Calculated properties

PET-MAD-S 1.6 (machine-learned potential) run on rock-salt LuSe finished: bulk modulus B_0 = 86 GPa
PBEsol run on Cd2MgSSe2 in Imm2 finished: bulk modulus B_0 = 53 GPa
MACE-MPA-0+D3(BJ) (machine-learned potential) run on MoS6SnW in Cm finished: bulk modulus B_0 = 49 GPa
MACE-MPA-0 (machine-learned potential) run on Al2NP in R3m finished: bulk modulus B_0 = 113 GPa
HSE06 run on Hf2SZr in Cmcm finished: bulk modulus B_0 = 132 GPa
PBEsol run on MoNbW2 in Imm2 finished: bulk modulus B_0 = 276 GPa
MACE-MPA-0 (machine-learned potential) run on IrCuZnGa in I-4m2 finished: bulk modulus B_0 = 163 GPa
PET-OMat-S (machine-learned potential) run on Ge2Ru3V in P4/mmm finished: bulk modulus B_0 = 213 GPa
SevenNet-0 (machine-learned potential) run on Sr3RuO5 in Immm finished: bulk modulus B_0 = 119 GPa
PBEsol run on N4TaZr4 in I4/m finished: bulk modulus B_0 = 247 GPa
PBEsol run on KRhTe2 in R3m finished: bulk modulus B_0 = 45 GPa
MACE-MPA-0 (machine-learned potential) run on Ga2N4SnZn in Pmm2 finished: bulk modulus B_0 = 143 GPa
PBEsol run on Hf5N2Zr2 in C2/m finished: bulk modulus B_0 = 144 GPa
PET-MAD-S 1.6 (machine-learned potential) run on BaSrPdAg3Ga4 in I212121 finished: bulk modulus B_0 = 60 GPa
PET-OMAD-S (machine-learned potential) run on MgLaAgSi2 in I-4m2 finished: bulk modulus B_0 = 79 GPa
PET-OMat-S (machine-learned potential) run on Al2AsGa3InN3P2 in P1 finished: bulk modulus B_0 = 89 GPa